Simulation summary

Task: estimate the ωB97X-D3(BJ) result for the TS for the homogeneous vapor-phase exchange of ligands that converts WF6 and Al(CH3)3 into W(CH3)F5 and Al(CH3)2F (singlet reaction channel).
Answer: magnitude of the imaginary frequency 130 cm-1 and total Hirshfeld charge on the first reactant's atoms 0.18 e

Task: estimate the ωB97X-D3(BJ) result for the Zn(C2H5)2 + HCl → Zn(C2H5)Cl + C2H6 TS (protolysis, gas phase) (singlet reaction channel).
Answer: magnitude of the imaginary frequency 958 cm-1 and total Hirshfeld charge on the first reactant's atoms 0.16 e

Q: What does ωB97X-D3(BJ) give for the transition state of the gas-phase reaction C6H5NH2 + Si(OH)3(Si(OH)3) → SiH(OH)3 + Si(OH)3(NHC6H5) (singlet path; second reactant: a molecular model of an oxygen vacancy, which is an Si-Si bond; surface modeled: silica)?
A: The magnitude of the imaginary frequency is 171 cm-1 and the total Hirshfeld charge on the first reactant's atoms is 0.37 e.

Q: What does ωB97X-D3(BJ) give for the transition state of the gas-phase addition CrO2Cl2 + CH3OH → CrO(CH3O)(OH)Cl2 (singlet path)?
A: The magnitude of the imaginary frequency is 1155 cm-1 and the total Hirshfeld charge on the first reactant's atoms is -0.03 e.

Task: estimate the ωB97X-D3(BJ) result for the TS for the homogeneous vapor-phase exchange of ligands that converts MoCl4 and SiH2I2 into MoCl3I and SiH2ClI (triplet pathway).
Answer: magnitude of the imaginary frequency 108 cm-1, total Hirshfeld charge on the first reactant's atoms -0.10 e and net spin population on the first reactant's atoms 1.97

Q: What does ωB97X-D3(BJ) give for the transition state of the gas-phase reaction CH3C(O)OH + Si(CH3)(OSiH3)3 → CH4 + Si(OSiH3)3(OC(O)(CH3)) (singlet path; second reactant: a molecular model of a methyl; surface modeled: a low-k organosilicate)?
A: The magnitude of the imaginary frequency is 1174 cm-1 and the total Hirshfeld charge on the first reactant's atoms is 0.07 e.

Task: estimate the ωB97X-D3(BJ) result for the ZrF4 + HCl → ZrClF3 + HF TS (protolysis, gas phase) (singlet reaction channel).
Answer: magnitude of the imaginary frequency 448 cm-1 and total Hirshfeld charge on the first reactant's atoms -0.03 e

Task: estimate the ωB97X-D3(BJ) result for the TS for the homogeneous vapor-phase exchange of ligands that converts SiF4 and Zn(C2H5)2 into SiF3CH2CH3 and Zn(C2H5)F (singlet reaction channel).
Answer: magnitude of the imaginary frequency 69 cm-1, F-Zn distance (additional bond between the two reactants) 2.30 Å, F-Zn Mayer bond order (additional bond between the two reactants) 0.14 and total Hirshfeld charge on the first reactant's atoms -0.30 e

Task: estimate the ωB97X-D3(BJ) result for the TS for the homogeneous vapor-phase exchange of ligands that converts NbF5 and SiH(CH3)3 into NbHF4 and SiF(CH3)3 (singlet reaction channel).
Answer: magnitude of the imaginary frequency 200 cm-1, Nb-Si distance (additional bond between the two reactants) 3.09 Å, Nb-Si Mayer bond order (additional bond between the two reactants) 0.17 and total Hirshfeld charge on the first reactant's atoms -0.10 e

Q: What does ωB97X-D3(BJ) give for the gas-phase transition state en route from MoOCl3 and BH3 to the addition product MoH(BH2O)Cl3 (doublet path, step 2 of 2)?
A: The magnitude of the imaginary frequency is 321 cm-1, the total Hirshfeld charge on the first reactant's atoms is -0.06 e and the net spin population on the first reactant's atoms is 1.00.

Task: estimate the ωB97X-D3(BJ) result for the transition state of the gas-phase ligand exchange SiH3N(CH3)2 + Al(N(CH3)2)3 → SiH2(N(CH3)2)2 + AlH(N(CH3)2)2 (singlet reaction channel).
Answer: magnitude of the imaginary frequency 126 cm-1, N-Al distance (additional bond between the two reactants) 2.00 Å, N-Al Mayer bond order (additional bond between the two reactants) 0.55, Si-Al distance (additional bond between the two reactants) 2.58 Å, Si-Al Mayer bond order (additional bond between the two reactants) 0.16 and total Hirshfeld charge on the first reactant's atoms 0.07 e

Q: What does ωB97X-D3(BJ) give for the WO2Cl2 + CH3OH → WO2(CH3O)Cl + HCl TS (protolysis, gas phase) (singlet reaction channel)?
A: The magnitude of the imaginary frequency is 643 cm-1 and the total Hirshfeld charge on the first reactant's atoms is -0.11 e.

Task: estimate the ωB97X-D3(BJ) result for the transition state of the gas-phase reaction CoCp(CO) + Si(NH2)4 → CoH(NHSi(NH2)3)Cp(CO) (singlet path; second reactant: a molecular model of an amino group; surface modeled: silicon nitride).
Answer: magnitude of the imaginary frequency 985 cm-1 and total Hirshfeld charge on the first reactant's atoms 0.13 e

Q: What does ωB97X-D3(BJ) give for the gas-phase transition state en route from MoO2I2 and N2H4 to the addition product MoO(NH2NH)(OH)I2 (singlet reaction channel)?
A: The magnitude of the imaginary frequency is 1547 cm-1 and the total Hirshfeld charge on the first reactant's atoms is -0.21 e.

Q: What does ωB97X-D3(BJ) give for the transition state of the gas-phase reaction Si(CH3)3(OCH3) + Si(OH)3(Si(OH)3) → Si(CH3)3(Si(OH)3) + Si(OH)3(OCH3) (singlet path; second reactant: a molecular model of an oxygen vacancy, which is an Si-Si bond; surface modeled: silica)?
A: The magnitude of the imaginary frequency is 98 cm-1 and the total Hirshfeld charge on the first reactant's atoms is 0.28 e.

Task: estimate the ωB97X-D3(BJ) result for the Al(C2H5)3 + N2H4 → Al(NH2NH)(C2H5)2 + C2H6 TS (protolysis, gas phase) (singlet reaction channel).
Answer: magnitude of the imaginary frequency 1478 cm-1, Al-H distance (additional bond between the two reactants) 1.78 Å, Al-H Mayer bond order (additional bond between the two reactants) 0.17 and total Hirshfeld charge on the first reactant's atoms -0.04 e

Q: What does ωB97X-D3(BJ) give for the transition state for gas-phase oxidative addition of SiH4 to RhCl(PF3)2 to give RhH(SiH3)Cl(PF3)2 (singlet PES, step 2/2)?
A: The magnitude of the imaginary frequency is 81 cm-1 and the total Hirshfeld charge on the first reactant's atoms is 0.07 e.

Q: What does ωB97X-D3(BJ) give for the transition state of the gas-phase reaction Ru(chd)(CO)2 + B(OH)(OSiH3)2 → RuH(OB(OSiH3)2)(chd)(CO)2 (singlet path; second reactant: a molecular model of boron's hydroxyl; surface modeled: silica; chd: 1,3-cyclohexadiene)?
A: The magnitude of the imaginary frequency is 1184 cm-1 and the total Hirshfeld charge on the first reactant's atoms is 0.29 e.

Task: estimate the ωB97X-D3(BJ) result for the transition state for gas-phase oxidative addition of CH3OH to Ni(CO)3 to give NiH(CH3O)(CO)3 (singlet reaction channel).
Answer: magnitude of the imaginary frequency 540 cm-1 and total Hirshfeld charge on the first reactant's atoms 0.25 e

Task: estimate the ωB97X-D3(BJ) result for the transition state of the gas-phase reaction Mo(CO)5 + HOSiH2OSiH2OH → MoH(OSiH2OSiH2OH)(CO)5 (singlet path; second reactant: a molecular model of a pair of neighbouring silanols; surface modeled: silica).
Answer: magnitude of the imaginary frequency 1201 cm-1, C-H distance (additional bond between the two reactants) 1.63 Å, C-H Mayer bond order (additional bond between the two reactants) 0.21 and total Hirshfeld charge on the first reactant's atoms 0.25 e

Task: estimate the ωB97X-D3(BJ) result for the TS for the homogeneous vapor-phase exchange of ligands that converts Ti(CH3)Cl3 and Si2H6 into TiH(CH3)Cl2 and SiH3SiH2Cl (singlet reaction channel).
Answer: magnitude of the imaginary frequency 255 cm-1, Ti-Si distance (additional bond between the two reactants) 2.98 Å, Ti-Si Mayer bond order (additional bond between the two reactants) 0.24 and total Hirshfeld charge on the first reactant's atoms -0.03 e

Task: estimate the ωB97X-D3(BJ) result for the gas-phase transition state en route from VOCl3 and NH3 to the addition product V(NH2)(OH)Cl3 (singlet reaction channel).
Answer: magnitude of the imaginary frequency 1183 cm-1, V-H distance (additional bond between the two reactants) 1.91 Å, V-H Mayer bond order (additional bond between the two reactants) 0.14 and total Hirshfeld charge on the first reactant's atoms -0.08 e

Q: What does ωB97X-D3(BJ) give for the transition state on the gas-phase abstraction pathway from Zn(C2H5)2 + H to Zn(CH3CH)(C2H5) + H2 (on the doublet potential energy surface)?
A: The magnitude of the imaginary frequency is 1379 cm-1, the total Hirshfeld charge on the first reactant's atoms is 0.05 e and the net spin population on the first reactant's atoms is 0.56.

Task: estimate the ωB97X-D3(BJ) result for the activated complex of the insertion SiHCl3(g) + SiH2(g) → SiH3SiCl3(g) (singlet PES, step 2/2).
Answer: magnitude of the imaginary frequency 80 cm-1, Si-H distance (additional bond between the two reactants) 1.50 Å, Si-H Mayer bond order (additional bond between the two reactants) 0.70 and total Hirshfeld charge on the first reactant's atoms 0.08 e

Q: What does ωB97X-D3(BJ) give for the transition state of the gas-phase reaction HfCp2Cl2 + SiH3OSiOSiH3 → Hf(SiCl(OSiH3)2)Cp2Cl (singlet path; second reactant: a molecular model of a twofold Si, which is a silylene; surface modeled: silica)?
A: The magnitude of the imaginary frequency is 210 cm-1 and the total Hirshfeld charge on the first reactant's atoms is 0.09 e.

Task: estimate the ωB97X-D3(BJ) result for the transition state on the gas-phase abstraction pathway from SnCl4 + H to SnCl3 + HCl (on the doublet potential energy surface).
Answer: magnitude of the imaginary frequency 1120 cm-1, total Hirshfeld charge on the first reactant's atoms -0.04 e and net spin population on the first reactant's atoms 0.42

Q: What does ωB97X-D3(BJ) give for the MoCl5 + CH3OH → Mo(CH3O)Cl4 + HCl TS (protolysis, gas phase) (on the doublet potential energy surface)?
A: The magnitude of the imaginary frequency is 903 cm-1, the total Hirshfeld charge on the first reactant's atoms is -0.07 e and the net spin population on the first reactant's atoms is 1.00.

Task: estimate the ωB97X-D3(BJ) result for the transition state for gas-phase oxidative addition of CH3OH to PtCl2(CO) to give PtH(CH3O)Cl2(CO) (singlet reaction channel).
Answer: magnitude of the imaginary frequency 723 cm-1, C-O distance (additional bond between the two reactants) 3.85 Å, C-O Mayer bond order (additional bond between the two reactants) 0.14, Cl-H distance (additional bond between the two reactants) 1.80 Å, Cl-H Mayer bond order (additional bond between the two reactants) 0.31 and total Hirshfeld charge on the first reactant's atoms 0.18 e

Q: What does ωB97X-D3(BJ) give for the transition state of the gas-phase reaction Ru(C2H5)Cp(CO)2 + Si(OH)(NH2)3 → Ru(OSi(NH2)3)Cp(CO)2 + C2H6 (singlet path; second reactant: a molecular model of a silanol on nitride; surface modeled: silicon nitride)?
A: The magnitude of the imaginary frequency is 1122 cm-1, the Ru-H distance (additional bond between the two reactants) is 1.86 Å, the Ru-H Mayer bond order (additional bond between the two reactants) is 0.19 and the total Hirshfeld charge on the first reactant's atoms is 0.25 e.

Task: estimate the ωB97X-D3(BJ) result for the transition state for the gas-phase silylation reaction HfF4 + Si2H6 → Hf(SiH3)F3 + SiH3F (singlet reaction channel).
Answer: magnitude of the imaginary frequency 238 cm-1, Hf-Si distance (additional bond between the two reactants) 2.87 Å, Hf-Si Mayer bond order (additional bond between the two reactants) 0.25 and total Hirshfeld charge on the first reactant's atoms -0.12 e

Task: estimate the ωB97X-D3(BJ) result for the transition state of the gas-phase reaction MoH2Cp2 + Si(OH)(OSiH3)3 → MoH(OSi(OSiH3)3)Cp2 + H2 (singlet path; second reactant: a molecular model of a lone silanol; surface modeled: silica).
Answer: magnitude of the imaginary frequency 593 cm-1, Mo-H distance (additional bond between the two reactants) 2.38 Å, Mo-H Mayer bond order (additional bond between the two reactants) 0.19 and total Hirshfeld charge on the first reactant's atoms 0.62 e

Task: estimate the ωB97X-D3(BJ) result for the transition state of the gas-phase reaction MoO2Br2 + SiH(OSiH3)3 → MoH(O)(OSi(OSiH3)3)Br2 (singlet path; second reactant: a molecular model of a hydride; surface modeled: silica).
Answer: magnitude of the imaginary frequency 204 cm-1, Mo-Si distance (additional bond between the two reactants) 2.83 Å, Mo-Si Mayer bond order (additional bond between the two reactants) 0.25 and total Hirshfeld charge on the first reactant's atoms -0.01 e